At the optB88-vdW//rev-vdW-DF2 level, the reaction Ti(CH3CH(CH3)O)3(CH3C(CH3)O)* → Ti(CH3CH(CH3)O)3* + CH3C(CH3)O* on Si/Ti-terminated Ti5Si3(0001) (remark: the same calculation in rev-vdW-DF2 missed its lab check; the program warned about an electronic state) shows an activation energy from the adsorbed reactant of 0.30 eV. According to RPBE//rev-vdW-DF2, the loss of one O atom from adsorbed CF2O to the Rh(100) surface, leaving CF2* and O* (remark: the reactant is unbound in this method, so this means little) has an activation energy from the adsorbed reactant of 0.87 eV. According to rev-vdW-DF2, the reaction CH4* → CH3* + H* on Si-terminated PtSi(011) (axes b < a < c) precovered with 3.8 CH3 per nm² (cell cross-section 1.58 nm^2) (remark: this method missed its lab check on clean surfaces' barriers) has an activation energy from the adsorbed reactant of 1.40 eV, a reverse reaction barrier with respect to separately adsorbed products of 2.34 eV, an apparent activation barrier, referenced to the gas-phase reactant of 1.23 eV and a TS energy shift, covered minus clean surface, gas-referenced of 0.14 eV. According to RPBE//rev-vdW-DF2, AlH(CH2CHCH2)(ads) → AlH(ads) + CH2CHCH2(ads) on Ni2Al3(10-11) with Al termination (remark: the saddle has no imaginary mode on a rigid slab; the barrier may be too low, as DFT didn't follow the whole path; the barrier may be far too high, as the path may not begin at the reactant's lowest pose) has an activation energy from the adsorbed reactant of 0.60 eV. According to rev-vdW-DF2, cyclo[C(CH3)CH2CH2CH2CH]_ads → cyclo[C(CH3)CH2CH2CHCH]_ads + H_ads at the iridium (100) surface (remark: this method missed its lab check) has an activation energy from the adsorbed reactant of 0.38 eV and an apparent activation barrier, referenced to the gas-phase reactant of -1.41 eV. According to RPBE//rev-vdW-DF2, the reaction MoO2(acac)2* → MoO2(CH3C(O)CC(CH3)O)(acac)* + H* on Mo(110) precovered with 24.0 B per nm² (1.75 nm² cell, acac: acetylacetonate) (remark: a ligand has nearly left the adsorbed molecule; the barrier may be too high, as the path starts above the reactants' lowest state; the search may have missed a lower arrangement of the layer) has an activation energy from the adsorbed reactant of 2.03 eV. At the rev-vdW-DF2 level, the reaction Ru(Me-amd)2(CO)2* → Ru(Me-amd)2(CO)* + CO* on Ru(0001) precovered with 3.8 NH per nm² (1.59 nm² cell, Me-amd: N,N'-dimethylacetamidinate) (remark: this method missed its lab check on clean surfaces' barriers) shows an activation energy from the adsorbed reactant of 0.34 eV and an apparent activation barrier, referenced to the gas-phase reactant of -3.37 eV. According to optB88-vdW//rev-vdW-DF2, the reaction Ni(CH2CHCH2)(Cp)* → Ni(cyclo[CCHCHCHCH])(CH2CHCH2)* + H* on Si-terminated NiSi2(111) precovered with 5.2 CH2CHCH2 per nm² (cell cross-section 1.15 nm^2) (remark: the same calculation in rev-vdW-DF2 missed its lab check on clean surfaces' barriers; the surface itself rearranges; the layer rearranges into a lower form than its reference; the layer has a lower arrangement that the search missed; the saddle has no imaginary mode on a rigid slab; counts from the reactant's rearranged layer; the search may have missed a lower arrangement of the layer; a lower path may have been missed) has an activation energy from the adsorbed reactant of 2.65 eV.